DFT results

According to PET-MAD-S 1.6 (machine-learned potential), the (110) surface of SrCaAg2 [P4/mmm] (10.6 Å film) has a surface energy σ of 0.6 J/m2.

According to MACE-MPA-0 (machine-learned potential), the TiCo6Si6(10-11) surface [P6/mmm, hexagonal] (film thickness 3.6 Å) has a surface energy σ of 1.9 J/m2.